Simulation summary

At the r2SCAN level, monoclinic Li2ZnSnO4 (lithium zinc tin oxide) (space group Pc) shows a formation energy of -1.89 eV per atom.